HISS run on alpha-quartz germanium oxide [P3₁21], point defect F_O, spin magnetic moments of 0 and 1 μB in charge states +1 and 0, respectively (remark: one charge is never the lowest (negative U); one vibration describes it poorly; such barriers missed their lab check, and real ones can be far lower) finished: classical hole capture barrier at charge 0 from the configuration coordinate diagram = 1.73 eV
r2SCAN run on monoclinic HfO2 [P21/c], Ba on Hf's site next to F on O's site, on the O site with 3 Hf neighbours at a mean 2.08 Å, net spin 0 μB at charge +1 and 1 μB at charge 0 (remark: one charge is never the lowest (negative U); the carrier changes its orbital on the way; from an extrapolated curve; such barriers missed their lab check, and real ones can be far lower) finished: classical activation energy for electron capture at charge +1, from the CC diagram = 0.01 eV, activation barrier for capture of an electron at charge +1, Marcus model = 0.00 eV
HSE06 run on cadmium(II) telluride, point defect Re_Cd, net magnetization 0 μB (q = +1), 1 μB (q = 0), metastable geometry for q = 0 (remark: a lower electronic state was found; such barriers missed their lab check, and real ones can be far lower) finished: classical activation energy for electron capture at charge +1, from the CC diagram = 0.00 eV, activation barrier for capture of an electron at charge +1, Marcus model = 0.00 eV, classical hole capture barrier at charge 0 from the configuration coordinate diagram = 1.35 eV, Marcus barrier for hole capture in charge state 0 = 1.25 eV
DD-r²SCAN run on β-gallia, point defect Co_Ga, 6-fold O-coordinated Ga site, mean distance 2.00 Å, total magnetic moment 2 μB for q = 0 and 3 μB for q = -1, metastable configuration for q = 0 (remark: a lower electronic state was found; the host also self-traps holes; from an extrapolated curve; such barriers missed their lab check, and real ones can be far lower) finished: classical hole capture barrier at charge -1 from the configuration coordinate diagram = 0.45 eV
HISS run on theta-aluminium oxide, point defect V_Al, Al site with O coordination number 4 and average bond distance 1.77 Å, supercell moment 3 μB for charge +2, 2 μB for charge +1 (remark: the same atoms are lower as another defect; the spin is unsure; such barriers missed their lab check, and real ones can be far lower) finished: classical hole capture barrier at charge +1 from the configuration coordinate diagram = 0.17 eV
DD-r²SCAN run on ordered Hf₀.₅Zr₀.₅O₂ [Pc], point defect Sb_Hf, spin magnetic moments of 1 and 0 μB in charge states 0 and -1, respectively (remark: one charge is never the lowest (negative U); such barriers missed their lab check, and real ones can be far lower) finished: classical activation energy for electron capture at charge 0, from the CC diagram = 0.72 eV, activation barrier for capture of an electron at charge 0, Marcus model = 0.63 eV
HSE06 run on BN [F-43m], Cr on B's site, net spin 2 μB at charge +1 and 3 μB at charge 0 (remark: the carrier changes its orbital on the way; from an extrapolated curve; such barriers missed their lab check, and real ones can be far lower) finished: classical activation energy for electron capture at charge +1, from the CC diagram = 2.11 eV
HSE06 run on 4H-carborundum, nearest-neighbor Ge_Si–Hᵢ pair, at the k site of Si, total magnetic moment 1 μ_B for q = 0 and 0 μ_B for q = -1 (remark: one charge is never the lowest (negative U); the pair isn't bound at some charges; such barriers missed their lab check, and real ones can be far lower) finished: classical activation energy for electron capture at charge 0, from the CC diagram = 0.65 eV, activation barrier for capture of an electron at charge 0, Marcus model = 0.58 eV, classical hole capture barrier at charge -1 from the configuration coordinate diagram = 0.19 eV, Marcus barrier for hole capture in charge state -1 = 0.11 eV
HISS run on diamond cubic Si [Fd-3m], Al on Si's site next to interstitial Ni, net spin 1 μB at charge 0 and 0 μB at charge -1 (remark: such barriers missed their lab check, and real ones can be far lower) finished: classical activation energy for electron capture at charge 0, from the CC diagram = 0.21 eV, activation barrier for capture of an electron at charge 0, Marcus model = 0.16 eV, Marcus barrier for hole capture in charge state -1 = 1.41 eV
DD-r²SCAN run on gallium(III) arsenide, nearest-neighbor Sn_Ga–V_As pair, spin magnetic moments of 0 and 1 μB in charge states 0 and -1, respectively (remark: the same atoms are lower as another defect; such barriers missed their lab check, and real ones can be far lower) finished: classical activation energy for electron capture at charge 0, from the CC diagram = 0.02 eV, activation barrier for capture of an electron at charge 0, Marcus model = 0.01 eV
r2SCAN run on hafnon (hafnium orthosilicate), point defect Sn_Hf, spin magnetic moments of 1 and 0 μB in charge states -1 and -2, respectively (remark: one charge is never the lowest (negative U); such barriers missed their lab check, and real ones can be far lower) finished: classical activation energy for electron capture at charge -1, from the CC diagram = 0.04 eV, activation barrier for capture of an electron at charge -1, Marcus model = 0.04 eV, classical hole capture barrier at charge -2 from the configuration coordinate diagram = 2.50 eV, Marcus barrier for hole capture in charge state -2 = 2.01 eV
HSE06 run on indium gallium zinc oxide [P2/m], nearest-neighbor W_In–V_Zn pair, cation-ordered model, 6-fold O-coordinated In site, mean neighbour distance 2.19 Å, spin moment 1 μB at charge +2 and 0 μB at charge +1 (remark: the carrier changes its orbital on the way; such barriers missed their lab check, and real ones can be far lower) finished: classical activation energy for electron capture at charge +2, from the CC diagram = 0.34 eV, activation barrier for capture of an electron at charge +2, Marcus model = 0.46 eV, classical hole capture barrier at charge +1 from the configuration coordinate diagram = 0.17 eV, Marcus barrier for hole capture in charge state +1 = 0.13 eV
r2SCAN run on MgO [Fm-3m], Ag on Mg's site, net spin 1 μB at charge 0 and 0 μB at charge -1 (remark: from an extrapolated curve; such barriers missed their lab check, and real ones can be far lower) finished: classical hole capture barrier at charge -1 from the configuration coordinate diagram = 0.30 eV
r2SCAN run on hexagonal La2O3 [P-3m1], vanadium (V, which isn't a vacancy) on La's site, net spin 2 μB at charge 0 and 3 μB at charge -1 (remark: one vibration describes it poorly; the host also self-traps holes; such barriers missed their lab check, and real ones can be far lower) finished: classical hole capture barrier at charge -1 from the configuration coordinate diagram = 1.19 eV
r2SCAN run on cubic Y2O3 [Ia-3], Ni on Y's site, on the Y site with 6 O neighbours at a mean 2.28 Å, net spin 2 μB at charge -1 and 1 μB at charge -2, in a metastable form at charge -2 (remark: a real capture probably passes through an excited state; one vibration describes it poorly; from an extrapolated curve; such barriers missed their lab check, and real ones can be far lower) finished: classical activation energy for electron capture at charge -1, from the CC diagram = 0.30 eV, activation barrier for capture of an electron at charge -1, Marcus model = 0.19 eV
HISS run on rutile titania [P4₂/mnm], point defect W_Ti, spin magnetic moments of 1 and 2 μB in charge states +1 and 0, respectively (remark: depends on the cell's size; the host also self-traps holes; from an extrapolated curve; such barriers missed their lab check, and real ones can be far lower) finished: classical hole capture barrier at charge 0 from the configuration coordinate diagram = 1.33 eV, Marcus barrier for hole capture in charge state 0 = 1.15 eV
r2SCAN run on β-trisilicon tetranitride, nearest-neighbor P_Si–Oᵢ pair, net magnetization 1 μB (q = -2), 0 μB (q = -3), metastable geometry for q = -3 (remark: one charge is never the lowest (negative U); one vibration describes it poorly; such barriers missed their lab check, and real ones can be far lower) finished: classical activation energy for electron capture at charge -2, from the CC diagram = 0.88 eV, activation barrier for capture of an electron at charge -2, Marcus model = 0.12 eV, Marcus barrier for hole capture in charge state -3 = 0.57 eV
DD-r²SCAN run on zinc(II) selenide, point defect Se_Zn, spin magnetic moments of 0 and 1 μB in charge states +2 and +1, respectively (remark: a lower electronic state was found; the carrier changes its orbital on the way; from an extrapolated curve; such barriers missed their lab check, and real ones can be far lower) finished: classical activation energy for electron capture at charge +2, from the CC diagram = 0.62 eV
HISS run on zinc-blende InP [F-43m], As on In's site, net spin 1 μB at charge +1 and 0 μB at charge 0 (remark: from an extrapolated curve; such barriers missed their lab check, and real ones can be far lower) finished: classical activation energy for electron capture at charge +1, from the CC diagram = 0.18 eV
DD-r²SCAN run on monoclinic zirconium oxide [P2₁/c], point defect Zn_Zr, spin magnetic moments of 0 and 1 μB in charge states 0 and -1, respectively (remark: one charge is never the lowest (negative U); one vibration describes it poorly; the carrier changes its orbital on the way; from an extrapolated curve; such barriers missed their lab check, and real ones can be far lower) finished: classical activation energy for electron capture at charge 0, from the CC diagram = 0.00 eV, activation barrier for capture of an electron at charge 0, Marcus model = 0.00 eV
HSE06 run on zinc(II) oxide, point defect Pb_Zn, spin magnetic moments of 0 and 1 μB in charge states +2 and +1, respectively (remark: from an extrapolated curve; such barriers missed their lab check, and real ones can be far lower) finished: classical activation energy for electron capture at charge +2, from the CC diagram = 0.14 eV
HISS run on bixbyite indium sesquioxide, nearest-neighbor N_O–V_In pair, In site with O coordination number 6 and average bond distance 2.19 Å, supercell moment 1 μB for charge +3, 0 μB for charge +2 (remark: it has rearranged away from the named sites; one charge is never the lowest (negative U); the same atoms are lower as another defect; the host also self-traps holes; such barriers missed their lab check, and real ones can be far lower) finished: classical hole capture barrier at charge +2 from the configuration coordinate diagram = 0.03 eV, Marcus barrier for hole capture in charge state +2 = 0.03 eV
HSE06 run on wurtzite GaN [P63mc], B on Ga's site next to Ca on Ga's site, net spin 2 μB at charge +1 and 1 μB at charge 0 (remark: the same atoms are lower as another defect; from an extrapolated curve; such barriers missed their lab check, and real ones can be far lower) finished: classical activation energy for electron capture at charge +1, from the CC diagram = 2.22 eV, classical hole capture barrier at charge 0 from the configuration coordinate diagram = 0.11 eV, Marcus barrier for hole capture in charge state 0 = 0.12 eV
DD-r²SCAN run on wurtzite AlN [P63mc], Al on N's site, net spin 2 μB at charge 0 and 1 μB at charge -1 (remark: from an extrapolated curve; such barriers missed their lab check, and real ones can be far lower) finished: classical activation energy for electron capture at charge 0, from the CC diagram = 0.66 eV
HSE06 run on cubic zinc(II) sulfide, point defect V_Zn, spin magnetic moments of 0 and 1 μB in charge states 0 and -1, respectively (remark: one charge is never the lowest (negative U); one vibration describes it poorly; such barriers missed their lab check, and real ones can be far lower) finished: classical activation energy for electron capture at charge 0, from the CC diagram = 0.00 eV
DD-r²SCAN run on 2H-molybdenum(IV) sulfide [P6₃/mmc], point defect Ti_Mo, spin magnetic moments of 0 and 1 μB in charge states 0 and -1, respectively (remark: from an extrapolated curve; such barriers missed their lab check, and real ones can be far lower) finished: classical hole capture barrier at charge -1 from the configuration coordinate diagram = 1.52 eV
DD-r²SCAN run on α-quartz silicon dioxide [P3₂21], nearest-neighbor S_O–Sn_Si pair, net magnetization 0 μB (q = +2), 1 μB (q = +1), metastable geometry for q = +1 (remark: it has rearranged away from the named sites; one charge is never the lowest (negative U); one vibration describes it poorly; such barriers missed their lab check, and real ones can be far lower) finished: classical hole capture barrier at charge +1 from the configuration coordinate diagram = 1.18 eV, Marcus barrier for hole capture in charge state +1 = 0.27 eV
HISS run on zinc telluride, point defect V_Zn, spin magnetic moments of 0 and 1 μB in charge states 0 and -1, respectively (remark: the spin is unsure; one vibration describes it poorly; such barriers missed their lab check, and real ones can be far lower) finished: classical activation energy for electron capture at charge 0, from the CC diagram = 0.16 eV
HISS run on rutile stannic oxide [P4₂/mnm], point defect Ag_Sn, spin magnetic moments of 1 and 2 μB in charge states 0 and -1, respectively (remark: from an extrapolated curve; such barriers missed their lab check, and real ones can be far lower) finished: classical hole capture barrier at charge -1 from the configuration coordinate diagram = 0.26 eV
DD-r²SCAN run on Si2N2O [Cmc21], P on Si's site, net spin 1 μB at charge -2 and 0 μB at charge -3, in a metastable form at charge -2 (remark: it has rearranged away from the named sites; one charge is never the lowest (negative U); such barriers missed their lab check, and real ones can be far lower) finished: classical activation energy for electron capture at charge -2, from the CC diagram = 0.02 eV, activation barrier for capture of an electron at charge -2, Marcus model = 0.03 eV